compound  case  theory  remark  result
O-vacancy defect in a-In-Ga-Zn-O of metal composition In:Ga:Zn = 1:3:6 (atomic)  model 2 (154 atoms/cell)  HSE06 (relaxed in HSE06) + transition-state theory with r²SCAN prefactors  a learned potential made the glass; not checked against measurements; corrected for the glass's own relaxation  log10 D_0 (cm²/s), q = +2, 100–400 °C -0.7
corundum (Al2O3)  oxygen vacancy defect next to oxygen-site nitrogen, overall spin moment 1 μB when the defect charge is +2, 0 μB when it is +1, metastable arrangement when it is +1  r2SCAN meta-GGA  such values missed their lab check  emission bandwidth at 0 K for electron capture by a center of charge +2 0.78 eV